beta-Si3N4 (0001) surface, 6.0 NH2/nm² + 6.0 NH/nm², reaction Hf-N-H* + WF6 → Hf-N-WF5* + HF (next cycle's ligand exchange; following N-H* + HfCl4 → N-HfCl3* + HCl and then N-HfCl3* + NH3 → N-HfCl2(NH2)* + HCl and then N-HfCl2(NH2)* + NH3 → N-HfCl(NH2)2* + HCl and then N-HfCl(NH2)2* + NH3 → N-Hf(NH2)3* + HCl; the grafted Hf is bonded to one N and two NH2 of the surface), surface cell area 1.50 nm² | RPBE//r2SCAN+rVV10 (remark: r2SCAN+rVV10 missed its lab check on barriers; other bonds change too) | transition-state energy relative to the separated reactants 0.28 eV
α-cristobalite SiO2(101) with 4.9 single silanols per nm², reaction O-Co(C5H5)* + MeOH → O-Co(OMe)* + CpH (co-reactant's ligand exchange; following O-H* + CoCp2 → O-Co(C5H5)* + CpH; the grafted Co is bonded to one O and one OH of the surface), 1.63 nm² cell | rev-vdW-DF2//r2SCAN+rVV10 (remark: r2SCAN+rVV10 missed its lab check on barriers; a spin crossing wasn't calculated; the reference surface isn't in its lowest form; the reference surface relaxed to a lower form) | transition-state energy relative to the separated reactants 0.17 eV | activation energy of the reverse reaction starting from the adsorbed products 0.71 eV